formula & case & functional & remark & result \\
\hline
a-SiO$_{2}$ with a surface OH coverage of 4.1 per nm² & reaction O-[C3H9Si]* + Y(MeCp)3 → O-Y(MeCp)2* + [C3H9Si]MeCp (Y(MeCp)3 = tris(methylcyclopentadienyl)yttrium) at a full inhibitor layer of (dimethylamino)trimethylsilane (bound by SiMe3(NMe2) + H* → SiC3H9* + C2H7N; 2.8 per nm²), less one molecule per cell,, 1.45 nm² cell, gas at 10 Pa & transition-state theory on optB88-vdW//r²SCAN+rVV10 & not checked against measurements; a higher saddle may lie on the way; from a constrained structure, not a true saddle; one patch of a glass that a learned potential made; the slab has a lower form; with estimated vibrations & log10(net TOF / s⁻¹) at 150 °C, without competing reactions -29.2; log10(net TOF / s⁻¹) at 250 °C, without competing reactions -24.1; log10(net TOF / s⁻¹) at 350 °C, without competing reactions -20.7 \\
H-passivated Si(110) with a single H bonded to every outermost Si atom & reaction Si-H* + MoCl5 → Si-MoCl4* + HCl, 1.25 nm² cell & optB88-vdW//r²SCAN+rVV10 & not checked against measurements & reaction energy from the separated reactants to the adsorbed products 0.43 eV; ΔE$_{rxn}$ (separated reactants → separated products) 0.66 eV; overall reaction energy, separated reactants to separated products (annealed surface) 0.34 eV; byproduct desorption energy, E$_{des}$ 0.23 eV \\
clean (110) surface of tungsten & reaction Ru(acac)3 → Ru(acac)2* + acac* (Ru(acac)3 = tris(acetylacetonato)ruthenium), 1.48 nm² cell & RPBE//r²SCAN+rVV10 & not checked against measurements; a structure isn't fully relaxed & reaction energy from the separated reactants to the adsorbed products -2.41 eV \\
clean Mo(110) compared with amorphous HfO$_{2}$ with an OH density of 6.7 nm⁻² & initial uptake of tricarbonyl(cycloheptatriene)molybdenum with no inhibitor, precursor at 10 Pa & transition-state theory on rev-vdW-DF2//r²SCAN+rVV10 (no better than guessing on published processes) & this method missed its lab check on sticking probabilities; first steps on ideal surfaces, not a film's selectivity; one patch of a glass that a learned potential made; this approach missed its lab check on selectivity; uptake on HfO2 may be too low; uptake on Mo(110) may be too high & log10 of the uptake rate ratio of Mo(110) to HfO$_{2}$ at 150 °C 15.7 \\